First-principles data

Ti4Nb3Pt5B15 (space group P3m1) | DFT-r2SCAN | density 9.65 g/cm^3 | energy above the convex hull of competing phases 64 meV/atom | cohesive energy Ec 6.66 eV atom⁻¹ | total density of states (TDOS) at EF 0.22 per eV per atom
YNi3 (space group P3m1), point defect V_Ni× | DFT-r2SCAN | change in total supercell magnetisation on introducing a vacancy -1.11 Bohr magnetons
Na2ZrGe2O7 (space group P-1) | DFT-HSE06 | computed minimum direct band gap 5.71 eV
CsYTa2O7 (space group Pmc21), (100) surface | HSE06, as a correction to r2SCAN | ionisation energy (IE) of the most stable crystal face calculated with HSE06 5.27 eV | electron affinity (EA) from the HSE06 hybrid functional 0.39 eV
Ti8Sn15TeO48 (space group Cmm2) | DFT-HSE06 | computed bandgap 2.38 eV
NbW4 (space group I4/m) | DFT-r2SCAN | modulus of elasticity in shear 133 GPa | Young's modulus (Y) 346 GPa
LiCuZnAl (space group F-43m) | DFT-r2SCAN | B0 92 GPa
KNi10Ge5 (space group P4/mmm) | RPBE (remark: on (001)) | double-layer capacitance (RPBE) 18.8 μF/cm² | potential of zero charge (RPBE) -3.03 V
Sc23TaSe24S24 (space group P1) | DFT-HSE06 | computed bandgap 0.00 eV
WAsPSe2 (space group P3m1) | r2SCAN+rVV10 | density 6.76 g/cm^3 | energy above the convex hull of competing phases 48 meV/atom | cohesive energy Ec 4.41 eV atom⁻¹
ErPt5Al2 (space group I4/mmm) | DFT-r2SCAN | modulus of elasticity in shear 79 GPa | Young's modulus (Y) 208 GPa
Ti5SiSb3 (space group P6_3/mcm) | DFT-PBEsol | modulus of elasticity in shear 82 GPa | Young's modulus (Y) 204 GPa